PBEsol gives BaAu2Bi2 in P2_1/m a density of states within about 0.2 eV of the Fermi energy of 0.326 states/eV per atom.

SCAN+rVV10 predicts that TiIrSi in P-62m has a density of states within about 0.2 eV of the Fermi energy of 0.560 states/eV per atom.

r²SCAN+rVV10 gives NbVMo2 in P4/mmm a density of states within about 0.2 eV of the Fermi energy of 0.661 states/eV per atom and an average v_F of 6.834 10⁵ m/s.

LDA gives BaZnIn3 in I4mm a density of states within about 0.2 eV of the Fermi energy of 0.353 states/eV per atom.

PBEsol gives AuPb in P2_1/m a density of states within about 0.2 eV of the Fermi energy of 0.411 states/eV per atom, a Voigt–Reuss–Hill shear modulus of 14.41 GPa, an isotropic Young's modulus in the Voigt–Reuss–Hill (VRH) scheme of 40.67 GPa, a Poisson's ratio (Hill) of 0.411, a longitudinal sound speed in the polycrystalline material of 2.579 km s⁻¹ and a S-wave velocity of the polycrystalline material of 1.003 km s⁻¹.

HSE06 predicts that tetragonal YC2 in I4/mmm (+2% uniaxial strain along [110], other dimensions held) has a density of states within about 0.2 eV of the Fermi energy of 0.226 states/eV per atom, an average v_F of 10.44 10⁵ m/s, a total energy per atom referenced to zero strain of 3.463 meV atom⁻¹ and a uniaxial normal stress (compression negative) of 3.873 GPa.

MS0 predicts that LaCuGe2Si in I4mm has a density of states within about 0.2 eV of the Fermi energy of 0.329 states/eV per atom.

HSE06 gives NiAs-type TiAs in P63/mmc (at 4 GPa) a density of states within about 0.2 eV of the Fermi energy of 0.582 states/eV per atom and an average v_F of 3.231 10⁵ m/s.